- BaMnSbF in P4/nmm: r2SCAN+rVV10 Sb 5p orbital occupancy per atom 4.5, occupied Sb 5p band center relative to the valence band maximum -2.04 eV, F 2p orbital occupancy per atom 5.7, occupied F 2p band center relative to the valence band maximum -5.79 eV